Crystal & Symmetry & System & Functional & Remark & Result \\
\hline
ordered PtS$_{0.6}$Se$_{1.2}$Te$_{0.2}$ & P3m1 & (0001)-plane biaxial strain: +2.25% & r2SCAN+D3(BJ) & - & volume 20.4 Å³ per atom \\
Ca$_{3}$TaTi$_{2}$O$_{9}$ & P$\bar{3}$m1 & - & MACE-MPA-0 (machine-learned potential) & - & volume 12.2 Å³ per atom \\
AgNi$_{3}$Cu$_{3}$Al & R3m & - & hybrid DFT (HSE06) & - & E$_{form}$ -0.01 eV per atom \\
CsMg4SbAs2 & P4/mmm & +2% biaxial strain in the (100) plane & DFT-PBEsol & - & calculated energy band gap 0.85 eV \\
ordered CdSn$_{0.5}$Ge$_{0.5}$As$_{2}$ & C2 & - & DFT (r2SCAN) & - & volume 26.8 Å³ per atom \\
CoPt$_{2}$Ni$_{9}$ & P4/mmm & - & MACE-MPA-0 (machine-learned potential) & - & volume 11.8 Å³ per atom \\
AuAg2Sn2 & Pmma & - & PET-OMat-S (machine-learned potential) & without LO-TO splitting & highest-frequency Γ mode without LO–TO splitting 158 cm^-1 \\
TaMn$_{4}$PtC$_{2}$ & Immm & - & DFT-PBEsol & - & magnetization M 0.13 Bohr magnetons per atom \\
K2CrAs2O8 & Pba2 & - & DFT (r2SCAN) & - & largest single-site spin moment (m$_{max}$) 2.000 μ_B \\
As$_{2}$S$_{2}$Se & R$\bar{3}$m & - & HSE06+D3(BJ) & - & calculated minimum direct energy gap 1.230 eV \\
Ta$_{2}$MoPt & P4/mmm & - & GAM & - & volume 16.9 Å³ per atom \\
FePd$_{2}$Ni & P2/m & pressure: 12 GPa & WC & - & magnetization M 1.08 Bohr magnetons per atom \\
Mo$_{8}$Co & I4/mmm & - & SevenNet-0 (machine-learned potential) & - & G$_{H}$ 23.91 GPa; VRH-averaged elastic modulus E 69.50 GPa; c$_{11}$ 295.8 GPa; c$_{12}$ 222.5 GPa; c$_{13}$ 222.0 GPa; c$_{33}$ 305.2 GPa \\
C$_{2}$H$_{3}$AuClN & P2$_{1}$/m & pressure: 2 GPa & HSE06+D3(BJ) & - & volume 12.4 Å³ per atom \\
Ta$_{4}$Rh & I4/m & (001)-plane biaxial strain: -3% & DFT (r2SCAN) & - & strain perpendicular to the (001) plane 3.551 % \\
TiV$_{2}$Cr & Fm$\bar{3}$m & - & DFT-PBEsol & without LO-TO splitting & highest-frequency Γ mode without LO–TO splitting 267 cm^-1 \\